Simulation summary

When HfAl2F8 (space group C2/m) (+2% biaxial strain in the (010) plane) is calculated with GLLB-SC (remark: doubtful), the hole mass (harmonic mean over directions) is 3.097 m_e. When AuInS<sub>2</sub> (space group P4<sub>2</sub>/m) is calculated with DFT-r2SCAN (remark: doubtful), the hole mass (harmonic mean over directions) is 1.155 m_e.